Calculations on ZnPt4Sc2Si3 in No. 115 with r2SCAN yield a unscreened plasma energy of free electrons of 4.01 eV, a least unscreened plasma energy over polarisations of 3.41 eV, a lowest plasmon of 18.81 eV, a plasmonic quality −ε1/ε2 at 633 nm of 0.14, a sunlight absorbed by an opaque piece of 44 % and a daylight through a 10 nm film of 33 %. Calculations on ScMgAgSn in Pmmm with r2SCAN yield a unscreened plasma energy of free electrons of 4.92 eV, a least unscreened plasma energy over polarisations of 4.58 eV, a lowest plasmon of 12.88 eV, a sunlight absorbed by an opaque piece of 43 %, a daylight through a 10 nm film of 26 % and a width of hyperbolic range of 0.00 eV. Calculations on Al4PtRhSr2 in No. 38 with r2SCAN yield a unscreened plasma energy of free electrons of 4.18 eV, a least unscreened plasma energy over polarisations of 2.99 eV, a lowest plasmon of 13.47 eV, a plasmonic quality −ε1/ε2 at 633 nm of 0.58, a sunlight absorbed by an opaque piece of 41 % and a daylight through a 10 nm film of 47 %. With r2SCAN, we obtain for Al2Ag10Sr in No. 69 a unscreened plasma energy of free electrons of 5.20 eV, a least unscreened plasma energy over polarisations of 4.82 eV, a lowest plasmon of 7.39 eV, a plasmonic quality −ε1/ε2 at 633 nm of 1.5, a sunlight absorbed by an opaque piece of 22 % and a daylight through a 10 nm film of 32 %.